aluminum monotelluride [Fm-3m]
functional: SCAN
density of states within about 0.2 eV of the Fermi energy: 0.419 states/eV per atom
avg. Fermi velocity v$_F$: 10.41 10⁵ m/s

Zr$_2$LiAu [P4/mmm]
functional: LDA
density of states within about 0.2 eV of the Fermi energy: 0.984 states/eV per atom
avg. Fermi velocity v$_F$: 4.149 10⁵ m/s